Simulation summary

HSE06 on r2SCAN geometries run on amorphous InGaZnO4 (a-InGaZnO4), O atom (bonded to 3 Ga and 1 Zn; 3.26 Å from the defect) at an O vacancy (charge 0; the missing O was bonded to 2 In, 1 Ga and 1 Zn; nearest metals In at 2.0 Å, In at 2.1 Å, Ga at 2.4 Å, Zn at 2.4 Å and In at 3.2 Å) (remark: such values missed their lab check; a learned potential made the glass) finished: ¹⁷O NMR quadrupolar coupling parameter C_Q = 3.52 MHz
DFT-r2SCAN run on amorphous oxide of In and Ga in the atomic ratio 3:1, O atom (bonded to 3 In and 1 Ga; 3.80 Å from the defect) at an O vacancy (charge 0; the missing O was bonded to 3 In; nearest metals In at 1.7 Å, In at 2.0 Å, In at 2.1 Å, In at 3.7 Å and In at 3.7 Å) (remark: such values missed their lab check; a learned potential made the glass; the structure isn't a minimum in HSE06; it may ionize in a larger cell) finished: ¹⁷O NMR quadrupolar coupling parameter C_Q = 2.58 MHz, asymmetry parameter of the nuclear quadrupole interaction = 0.24
LAK on r2SCAN geometries run on amorphous In-Zn oxide (In:Zn = 1:3), O atom (bonded to 4 Zn; 2.72 Å from the defect) at an O vacancy (charge 0; the missing O was bonded to 1 In and 3 Zn; nearest metals Zn at 1.6 Å, Zn at 1.8 Å, In at 1.9 Å, Zn at 3.1 Å and Zn at 3.2 Å) (remark: such values missed their lab check; a learned potential made the glass; it may ionize in a larger cell) finished: ¹⁷O NMR quadrupolar coupling parameter C_Q = -1.40 MHz
LAK on r2SCAN geometries run on amorphous phase of In-Ga-Zn-O with 1:1:2 cation stoichiometry, O atom (bonded to 2 In, 1 Ga and 1 Zn; 3.10 Å from the defect) at interstitial H (charge +1; as a hydroxyl; nearest metals In at 2.5 Å, Zn at 2.5 Å, In at 2.7 Å, In at 2.7 Å and Zn at 2.7 Å) (remark: such values missed their lab check; a learned potential made the glass) finished: ¹⁷O NMR quadrupolar coupling parameter C_Q = 2.95 MHz
LAK on r2SCAN geometries run on amorphous phase of In-Ga-Zn-O with 5:1:6 cation stoichiometry, O atom (bonded to 2 In and 1 Ga; to 1 In, 1 Ga and 2 Zn without the defect; 3.30 Å from the defect) at an O vacancy (charge 0; the missing O was bonded to 1 In, 1 Ga and 2 Zn; nearest metals Ga at 1.5 Å, In at 2.0 Å, Zn at 2.1 Å, Zn at 2.8 Å and Zn at 2.9 Å) (remark: such values missed their lab check; a learned potential made the glass) finished: ¹⁷O NMR quadrupolar coupling parameter C_Q = 5.51 MHz
HSE06 on r2SCAN geometries run on amorphous In2O3 (a-In2O3), O atom (bonded to 4 In; 3.24 Å from the defect) at interstitial H (charge -1; as a hydroxyl; nearest metals In at 2.6 Å, In at 2.7 Å, In at 2.8 Å, In at 2.8 Å and In at 3.1 Å) (remark: such values missed their lab check; a learned potential made the glass; it may ionize in a larger cell; metals trap two of the electrons, and in HSE06 such forms are almost never as stable as charge +1; includes a lasting rearrangement of the glass) finished: ¹⁷O NMR quadrupolar coupling parameter C_Q = -1.72 MHz
DFT-r2SCAN run on amorphous phase of In-Ga-Zn-O with 1:2:1 cation stoichiometry, O atom (bonded to 1 In and 2 Ga at 1.85 to 2.13 Å), defect-free, melt-quenched sample 3 (remark: such values missed their lab check; a learned potential made the glass) finished: ¹⁷O NMR quadrupolar coupling parameter C_Q = 4.38 MHz, asymmetry parameter of the nuclear quadrupole interaction = 0.85
DFT-r2SCAN run on amorphous In-Ga-Zn oxide (In:Ga:Zn = 2:1:1), O atom (bonded to 3 In; 2.88 Å from the defect) at interstitial H (charge -1; as H on metal; nearest metals In at 1.9 Å, In at 2.0 Å, Ga at 3.2 Å, Ga at 3.3 Å and In at 3.3 Å) (remark: such values missed their lab check; a learned potential made the glass; usually not the lowest form at this charge) finished: ¹⁷O NMR quadrupolar coupling parameter C_Q = 4.13 MHz, asymmetry parameter of the nuclear quadrupole interaction = 0.60
DFT-r2SCAN run on amorphous phase of In-Ga-Zn-O with 1:4:1 cation stoichiometry, O atom (bonded to 2 Ga and 1 Zn at 1.84 to 1.99 Å), defect-free, melt-quenched sample 2 (remark: such values missed their lab check; a learned potential made the glass) finished: ¹⁷O NMR quadrupolar coupling parameter C_Q = 5.59 MHz, asymmetry parameter of the nuclear quadrupole interaction = 0.59
LAK on r2SCAN geometries run on amorphous phase of In-Ga-Zn-O with 3:1:2 cation stoichiometry, O atom (bonded to 2 In and 1 Zn; 3.76 Å from the defect) at interstitial H (charge +1; as a hydroxyl; nearest metals Zn at 2.5 Å, In at 2.5 Å, Zn at 2.7 Å, In at 2.8 Å and Ga at 3.5 Å) (remark: such values missed their lab check; a learned potential made the glass; includes a lasting rearrangement of the glass) finished: ¹⁷O NMR quadrupolar coupling parameter C_Q = 5.06 MHz
DFT-r2SCAN run on amorphous phase of In-Ga-Zn-O with 2:2:1 cation stoichiometry, O atom (bonded to 1 In, 1 Ga and 1 Zn at 1.87 to 2.02 Å), defect-free, melt-quenched sample 4 (remark: such values missed their lab check; a learned potential made the glass) finished: ¹⁷O NMR quadrupolar coupling parameter C_Q = 5.43 MHz, asymmetry parameter of the nuclear quadrupole interaction = 0.37
DFT-r2SCAN run on amorphous In-Ga-Zn oxide (In:Ga:Zn = 3:1:1), O atom (bonded to 2 In and 2 Zn; to 2 In and 1 Zn without the defect; 2.55 Å from the defect) at an O vacancy holding one H (charge +1; as H on metal; the missing O was bonded to 1 In and 3 Zn; nearest metals Zn at 2.0 Å, Zn at 2.1 Å, Zn at 2.4 Å, In at 2.5 Å and In at 3.0 Å) (remark: such values missed their lab check; a learned potential made the glass; the sign means little, as η is near 1) finished: ¹⁷O NMR quadrupolar coupling parameter C_Q = 4.02 MHz, asymmetry parameter of the nuclear quadrupole interaction = 0.91
HSE06 on r2SCAN geometries run on amorphous phase of In-Ga-Zn-O with 3:2:1 cation stoichiometry, O atom (bonded to 2 In and 1 Ga; 3.01 Å from the defect) at an O vacancy (charge +2; the missing O was bonded to 2 In, 1 Ga and 1 Zn; nearest metals Zn at 2.5 Å, In at 2.8 Å, Ga at 2.8 Å, In at 3.3 Å and In at 3.5 Å) (remark: such values missed their lab check; a learned potential made the glass; includes a lasting rearrangement of the glass) finished: ¹⁷O NMR quadrupolar coupling parameter C_Q = 5.48 MHz
DFT-r2SCAN run on amorphous In-Ga-Zn oxide (In:Ga:Zn = 1:3:6), O atom (bonded to 1 In and 2 Zn at 1.91 to 2.07 Å), defect-free, quenched sample 4 (remark: such values missed their lab check; a learned potential made the glass) finished: ¹⁷O NMR quadrupolar coupling parameter C_Q = 4.71 MHz, asymmetry parameter of the nuclear quadrupole interaction = 0.89
HSE06 on r2SCAN geometries run on amorphous In-Zn oxide (In:Zn = 2:1), O atom (bonded to 2 In and 2 Zn; 2.98 Å from the defect) at an O vacancy holding two H (charge 0; as two H on metals; the missing O was bonded to 2 In and 2 Zn; nearest metals In at 2.1 Å, Zn at 2.2 Å, Zn at 2.3 Å, In at 2.3 Å and Zn at 3.3 Å) (remark: such values missed their lab check; a learned potential made the glass) finished: ¹⁷O NMR quadrupolar coupling parameter C_Q = 2.56 MHz
HSE06 on r2SCAN geometries run on amorphous phase of In-Ga-Zn-O with 2:3:1 cation stoichiometry, O atom (bonded to 2 Ga and 1 Zn; 3.14 Å from the defect) at interstitial H (charge +1; as a hydroxyl; nearest metals Ga at 2.4 Å, Ga at 2.7 Å, In at 2.7 Å, Zn at 2.8 Å and Ga at 2.9 Å) (remark: such values missed their lab check; a learned potential made the glass) finished: ¹⁷O NMR quadrupolar coupling parameter C_Q = 5.85 MHz
LAK on r2SCAN geometries run on amorphous phase of In-Ga-Zn-O with 4:2:3 cation stoichiometry, O atom (bonded to 2 In and 1 Zn at 1.89 to 2.09 Å), defect-free, melt-quenched sample 2 (remark: such values missed their lab check; a learned potential made the glass) finished: ¹⁷O NMR quadrupolar coupling parameter C_Q = 3.77 MHz
HSE06 on r2SCAN geometries run on amorphous phase of In-Ga-Zn-O with 1:3:2 cation stoichiometry, O atom (bonded to 2 In, 1 Ga and 1 Zn; 3.84 Å from the defect) at an O vacancy holding one H (charge -1; as H on metal; the missing O was bonded to 3 Ga; nearest metals Ga at 1.6 Å, Ga at 1.8 Å, Ga at 2.1 Å, Ga at 3.4 Å and Ga at 3.6 Å) (remark: such values missed their lab check; a learned potential made the glass; metals trap two of the electrons, and in HSE06 such forms are almost never as stable as charge +1) finished: ¹⁷O NMR quadrupolar coupling parameter C_Q = -2.63 MHz
HSE06 on r2SCAN geometries run on amorphous phase of In-Ga-Zn-O with 1:1:4 cation stoichiometry, O atom (bonded to 1 In, 1 Ga and 1 Zn; 3.02 Å from the defect) at an O vacancy holding one H (charge +1; as H on metal; the missing O was bonded to 2 Ga and 1 Zn; nearest metals Zn at 1.9 Å, Ga at 1.9 Å, Ga at 1.9 Å, Ga at 3.2 Å and Ga at 3.4 Å) (remark: such values missed their lab check; a learned potential made the glass) finished: ¹⁷O NMR quadrupolar coupling parameter C_Q = -4.46 MHz
LAK on r2SCAN geometries run on amorphous Ga-Zn oxide (Ga:Zn = 1:1), O atom (bonded to 1 Ga and 2 Zn at 1.81 to 1.99 Å), defect-free, quenched sample 2 (remark: such values missed their lab check; a learned potential made the glass) finished: ¹⁷O NMR quadrupolar coupling parameter C_Q = 4.34 MHz
HSE06 on r2SCAN geometries run on amorphous oxide of In and Zn in the atomic ratio 1:1, O atom (bonded to 2 In and 2 Zn; 3.30 Å from the defect) (the higher in coupling of 2 such) at interstitial H (charge -1; as a hydroxyl; nearest metals In at 2.3 Å, In at 2.7 Å, Zn at 2.8 Å, In at 2.8 Å and Zn at 3.0 Å) (remark: such values missed their lab check; a learned potential made the glass; it may ionize in a larger cell; metals trap two of the electrons, and in HSE06 such forms are almost never as stable as charge +1; includes a lasting rearrangement of the glass) finished: ¹⁷O NMR quadrupolar coupling parameter C_Q = 2.43 MHz
LAK on r2SCAN geometries run on amorphous oxide of In and Zn in the atomic ratio 1:5, O atom (bonded to 4 Zn; 3.91 Å from the defect) at interstitial H (charge +1; as a hydroxyl; nearest metals Zn at 2.4 Å, Zn at 2.4 Å, Zn at 2.6 Å, Zn at 2.7 Å and Zn at 2.7 Å) (remark: such values missed their lab check; a learned potential made the glass) finished: ¹⁷O NMR quadrupolar coupling parameter C_Q = 1.07 MHz
DFT-r2SCAN run on amorphous In-Ga oxide (In:Ga = 1:5), O atom (bonded to 2 In and 2 Ga at 1.95 to 2.24 Å), defect-free, quenched sample 2 (remark: such values missed their lab check; a learned potential made the glass) finished: ¹⁷O NMR quadrupolar coupling parameter C_Q = 2.95 MHz, asymmetry parameter of the nuclear quadrupole interaction = 0.39
DFT-r2SCAN run on amorphous oxide of In and Ga in the atomic ratio 1:2, O atom (bonded to 1 In and 2 Ga; 3.96 Å from the defect) at interstitial H (charge -1; as a hydroxyl; nearest metals Ga at 2.3 Å, Ga at 2.6 Å, Ga at 2.7 Å, In at 2.8 Å and Ga at 3.1 Å) (remark: such values missed their lab check; a learned potential made the glass; metals trap two of the electrons, and in HSE06 such forms are almost never as stable as charge +1; includes a lasting rearrangement of the glass) finished: ¹⁷O NMR quadrupolar coupling parameter C_Q = 5.17 MHz, asymmetry parameter of the nuclear quadrupole interaction = 0.12